Computed values

Formula & System & Method & Remark & Initial-state ΔBE(In 1s) vs. the In mean in the defect-free film [eV] & In 1s binding energy shift without final-state effects, relative to the same atom in the absence of the defect [eV] \\
\hline
InGaZnO₄ (amorphous, low density, 4.75 g/cm³) & In atom (bonded to 5 O; 3.78 Å from the defect) at an O vacancy holding one H (charge +1; as H on metal; the missing O was bonded to 2 In and 1 Ga; nearest metals Ga at 1.8 Å, In at 2.3 Å, In at 2.7 Å, Zn at 3.2 Å and In at 3.5 Å) & r2SCAN meta-GGA & not checked against measurements; a learned potential made the glass; without the cell's charged background, about 0.2 eV higher per unit of positive charge; with the core hole its sign may differ & 0.00 & 0.14 \\
amorphous In-Zn-O with In:Zn = 5:1 & In atom (bonded to 6 O; 2.71 Å from the defect) at interstitial H (charge -1; as a hydroxyl; nearest metals In at 2.5 Å, In at 2.6 Å, In at 2.6 Å, In at 2.7 Å and In at 3.0 Å) & r2SCAN meta-GGA & not checked against measurements; a learned potential made the glass; it may ionize in a larger cell; metals trap two of the electrons, and in HSE06 such forms are almost never as stable as charge +1; includes a lasting rearrangement of the glass; without the cell's charged background, about 0.2 eV higher per unit of positive charge; with the core hole its sign may differ & -0.31 & 0.10 \\
amorphous In-Ga-Zn-O (In:Ga:Zn = 4:2:3) & In atom (bonded to 6 O; 3.86 Å from the defect) at an O vacancy holding one H (charge +1; as H on metal; the missing O was bonded to 1 In, 1 Ga and 2 Zn; nearest metals Zn at 1.8 Å, Zn at 2.1 Å, In at 2.5 Å, Ga at 2.9 Å and Zn at 3.4 Å) & r2SCAN meta-GGA & not checked against measurements; a learned potential made the glass; without the cell's charged background, about 0.2 eV higher per unit of positive charge; with the core hole its sign may differ & 0.01 & 0.09 \\
amorphous In-Ga-Zn-O (In:Ga:Zn = 5:1:6) & In atom (bonded to 5 O; 3.86 Å from the defect) at an O vacancy (charge 0; the missing O was bonded to 1 In and 3 Zn; nearest metals In at 1.5 Å, Zn at 1.8 Å, Zn at 1.9 Å, Zn at 2.6 Å and Zn at 3.0 Å) & r2SCAN meta-GGA & not checked against measurements; a learned potential made the glass; with the core hole its sign may differ & 0.08 & 0.05 \\